Computed values

crystal	space group	method	remark	result
Cs2F5OTa	I4mm	HLE17	doubtful	orientationally averaged effective hole mass (harmonic average) 5.471 m_0
AlGa4N3O3	Pmm2	HSE06	doubtful	orientationally averaged effective hole mass (harmonic average) 2.275 m_0
HgMgTe4Zn2	I-42m	PBEsol	-	orientationally averaged effective hole mass (harmonic average) 0.190 m_0; Hill shear modulus 17.10 GPa; Young's modulus (Voigt–Reuss–Hill average) 45.42 GPa; elastic stiffness constant C11 56.99 GPa; elastic stiffness constant C12 36.25 GPa
As2MgO6	P-31m	PBEsol	doubtful: two programs disagree under PBEsol	orientationally averaged effective hole mass (harmonic average) 2.978 m_0
CuIO6Sr	P312	r2SCAN+D4	doubtful	orientationally averaged effective hole mass (harmonic average) 4.291 m_0
Cd3MgSeTe3	R3m	r2SCAN+D4	-	orientationally averaged effective hole mass (harmonic average) 0.279 m_0
AgSe2Y	P3m1	r2SCAN	-	orientationally averaged effective hole mass (harmonic average) 0.504 m_0
ClScSe	Pmmn	r2SCAN+D3(BJ)	doubtful	orientationally averaged effective hole mass (harmonic average) 0.566 m_0
F6KTlZn2	Fm-3m	TM	doubtful	orientationally averaged effective hole mass (harmonic average) 1.417 m_0
ZnAlSbTe	R3m	LDA	-	orientationally averaged effective hole mass (harmonic average) 0.166 m_0
AsO6Ra2Y	Fm-3m	r2SCAN	doubtful	orientationally averaged effective hole mass (harmonic average) 1.805 m_0
Al3As3GaSb	R3m	LDA	-	orientationally averaged effective hole mass (harmonic average) 0.170 m_0; highest Γ-point phonon frequency of the simulation cell 378.0 cm^-1